First-principles data

| crystal | space group | method | remark | energy of formation [eV/atom] |
|---|---|---|---|---|
| BaPbTi2O6 | Pmm2 | SevenNet-l3i5 (machine-learned potential) | doubtful: it relaxed to a cell whose proportions differ from the given one's by over 8% | -2.70 |
| Nb6AlSn | Pm-3, cubic | PBEsol | - | -0.20 |
| In2Ga5P7 | R3m, rhombohedral | AM05 | doubtful: it includes the strain energy of another functional's geometry | -0.32 |
| W2FePt9 | P4/mmm, tetragonal | BLYP | doubtful: it includes the strain energy of another functional's geometry | -0.08 |
| CdHgZn2S3Se | Cm, monoclinic | HSE06 | - | -0.72 |
| VW | R-3m, rhombohedral | r2SCAN | - | 0.32 |
| Si6C5Sn | P3m1, trigonal | HSE06 | doubtful: it includes the strain energy of another functional's geometry | 0.53 |
| Mg3HfRh8 | P3m1, trigonal | AM05 | - | -0.36 |